{"compound": "PtIn6Bi2", "space_group": "No. 189", "method": "r2SCAN+rVV10", "mean Bader charge (Pt) [e]": -1.32, "mean Bader charge (In) [e]": 0.33, "mean Bader charge (Bi) [e]": -0.34}
{"compound": "Ca2Al3O5(OH)3", "space_group": "Cmce", "method": "r²SCAN", "mean Bader basin volume (Ca) [Å³]": 11.9, "mean Bader basin volume (Al) [Å³]": 3.6, "mean Bader basin volume (O) [Å³]": 16.9, "mean Bader basin volume (H) [Å³]": 1.9}